* Zr_W defect in a free-standing 2H-WTe2 monolayer: hybrid DFT (HSE06) (remark: such values missed their lab check) (−/2−) thermodynamic transition level above the valence band edge 1.23 eV, (−/2−) thermodynamic transition level below the conduction band edge 0.29 eV, (-1/-2) charge transition level relative to the vacuum level -3.76 eV
* single Mo interstitial in silicon-rich amorphous SiN:H with 13% H content, energetically preferred site of each cell, arithmetic mean over cells: PBEsol on r2SCAN geometries (remark: not checked against measurements; the glass is a bond-switching model; charge or spin leaves the guest in some cells; an electronic state is unsure; this method may prefer other sites; inside a band) (4+/3+) thermodynamic transition level above the valence band edge -1.79 eV
* interstitial tin within the layer of free-standing single-layer 1T-SnS2: hybrid DFT (HSE06) (remark: the same atoms are lower as another defect; such values missed their lab check) (0/−) thermodynamic transition level above the valence band edge 2.67 eV, (0/−) thermodynamic transition level below the conduction band edge -0.15 eV, (0/-1) charge transition level relative to the vacuum level -4.77 eV, (−/2−) thermodynamic transition level above the valence band edge 3.01 eV, (−/2−) thermodynamic transition level below the conduction band edge -0.48 eV, (-1/-2) charge transition level relative to the vacuum level -4.44 eV
* GaAl7N8 (Cm), tin substitutional on gallium (Sn_Ga), alloy with ordered site occupancies: DD-RSH-CAM (remark: this method missed its lab check) (+/−) thermodynamic transition level above the valence band edge 5.12 eV, (+/−) thermodynamic transition level below the conduction band edge 0.87 eV